r²SCAN shifted to the HSE06 gap gives RbZn4As2P in P4/mmm a RI (long-wavelength limit) of 3.09, an electronic dielectric constant of 9.55, a real part of the complex refractive index at 589 nm of 3.54, a static electronic birefringence of 0.128, a Δn(589 nm) of 0.154 and an absorption threshold for vertical transitions at α = 1 μm⁻¹ of 1.86 eV.

r²SCAN shifted to the HSE06 gap gives γ-calcium sulfate in P6422 a RI (long-wavelength limit) of 1.55, an electronic dielectric constant of 2.41, a real part of the complex refractive index at 589 nm of 1.56, a static electronic birefringence of 0.036, a Δn(589 nm) of 0.038 and an Abbe value of 77. Measurements on CaSO4 (P6422) find a refractive index of 1.505 (soluble anhydrite). Measurements on CaSO4 (anhydrite, Cmcm) find an electronic permittivity of 2.5 (polycrystal, at optical frequencies) and a size of the birefringence of 0.044 (at 589 nm).

r²SCAN shifted to the HSE06 gap predicts that LiTl3Te2S6 in C2/m has a RI (long-wavelength limit) of 4.02, an electronic dielectric constant of 16.2, a real part of the complex refractive index at 589 nm of 5.09, a static electronic birefringence of 0.288, a Δn(589 nm) of 0.525 and an absorption threshold for vertical transitions at α = 1 μm⁻¹ of 0.97 eV.

r²SCAN+rVV10 shifted to the HSE06 gap gives C8H22N2O7 in P21 a RI (long-wavelength limit) of 1.56, an electronic dielectric constant of 2.42, a real part of the complex refractive index at 589 nm of 1.57, a static electronic birefringence of 0.063, a Δn(589 nm) of 0.068 and an Abbe value of 63.

r²SCAN shifted to the HSE06 gap with spin–orbit coupling predicts that BaYb(CN2)Cl2 in Cm has a RI (long-wavelength limit) of 1.90, an electronic dielectric constant of 3.60, a real part of the complex refractive index at 589 nm of 2.04, a static electronic birefringence of 0.201, a Δn(589 nm) of 0.204 and an absorption threshold for vertical transitions at α = 1 μm⁻¹ of 2.44 eV.

r²SCAN+U shifted to the HSE06 gap gives Mg4FeO5 in P-1 a RI (long-wavelength limit) of 1.80, an electronic dielectric constant of 3.23, a real part of the complex refractive index at 589 nm of 1.82, a static electronic birefringence of 0.012, a Δn(589 nm) of 0.014 and an Abbe value of 40.

r²SCAN shifted to the HSE06 gap gives ZnAl2(SeO3)4 in Pc a RI (long-wavelength limit) of 1.83, an electronic dielectric constant of 3.35, a real part of the complex refractive index at 589 nm of 1.86, a static electronic birefringence of 0.041, a Δn(589 nm) of 0.044 and an Abbe value of 41.

r²SCAN shifted to the HSE06 gap gives MgZrRuSn in F-43m a RI (long-wavelength limit) of 4.34, an electronic dielectric constant of 18.9, a real part of the complex refractive index at 589 nm of 6.23, an absorption threshold for vertical transitions at α = 1 μm⁻¹ of 1.51 eV, a theoretical excess of the optical onset over the energy gap of 0.20 eV and an absorption threshold for vertical transitions at α = 10 μm⁻¹ of 2.10 eV.

r²SCAN+rVV10 shifted to the HSE06 gap predicts that RaSrI4 in R-3m has a RI (long-wavelength limit) of 1.93, an electronic dielectric constant of 3.73, a real part of the complex refractive index at 589 nm of 1.99, a static electronic birefringence of 0.001, a Δn(589 nm) of 0.002 and an Abbe value of 24.

r²SCAN+rVV10 shifted to the HSE06 gap gives LiGaPaCl6 in P-31c a RI (long-wavelength limit) of 1.78, an electronic dielectric constant of 3.18, a real part of the complex refractive index at 589 nm of 1.82, a static electronic birefringence of 0.006, a Δn(589 nm) of 0.005 and an Abbe value of 35.

r²SCAN shifted to the HSE06 gap predicts that Ti3Ni4Bi2Sb2 in I-42m has a RI (long-wavelength limit) of 4.52, an electronic dielectric constant of 20.4, a real part of the complex refractive index at 589 nm of 4.77, a static electronic birefringence of 0.025, a Δn(589 nm) of 0.246 and an absorption threshold for vertical transitions at α = 1 μm⁻¹ of 1.30 eV.

r²SCAN shifted to the HSE06 gap predicts that BaY4Si5O17 in P21/m has a RI (long-wavelength limit) of 1.71, an electronic dielectric constant of 2.92, a real part of the complex refractive index at 589 nm of 1.73, a static electronic birefringence of 0.027, a Δn(589 nm) of 0.028 and an Abbe value of 64.